HfVO4 (C2/m) was studied in r2SCAN+U, where its thermal-conductivity-weighted median phonon mean free path Λ_50 at 300 K (Boltzmann transport, r2SCAN with Hubbard U) equals 55.6 nm and its Γ_4ph/Γ_total of heat-carrying phonons at 300 K (r2SCAN+U, BTE) equals 7.9 %.
NiPtO3 (R3c) (temperature: 300) was studied in HSE06 (remark: without scattering by spins), where its maximum directional lattice thermal conductivity κ_lat at T = 300 K (BTE with HSE06 force constants) equals 47.85 W m-1 K-1, its HSE06-BTE average κ_lat at 300 K with no isotope scattering equals 45.19 W m-1 K-1, its HSE06 lattice thermal conductivity in the a direction at 300 K from the phonon BTE equals 42.89 W m-1 K-1, its lattice thermal conductivity along the b axis at 300 K from the Boltzmann transport equation with HSE06 equals 42.89 W m-1 K-1 and its HSE06 lattice thermal conductivity κ_lat in the c direction at 300 K from the phonon Boltzmann equation equals 47.85 W m-1 K-1.
Within PBEsol, Zr9S2 (P21/c) is found to have an E_form of -0.64 eV per atom.
Ag2CuVO4 (I-4) was studied in r2SCAN+rVV10, where its atomic volume equals 13.4 Å^3/atom.
cubic spinel Zn2GeO4 (Fd-3m) (wavelength: 266, thickness: 1200, diameter: 40, bias: 3, gap: HSE06, bands: semilocal) was studied in AMSET (on r2SCAN's bands), where its photodiode electron mobility μ_n equals 233.0 cm²/Vs and its μ_p in the photodiode equals 10.3 cm²/Vs.
BaAg2SiTe4 (I-42m) was studied in r2SCAN+rVV10, where its E_form equals -0.61 eV per atom.
Hf5Tc3O (P4/mmm) was studied in PBEsol, where its calculated density equals 13.68 g/cm3, its energy relative to competing phases equals 16 meV/atom and its density of states at the Fermi level equals 0.77 per eV per atom.
Within r2SCAN+rVV10, WMoSe4 (P-6m2) is found to have an E_form of -0.68 eV per atom.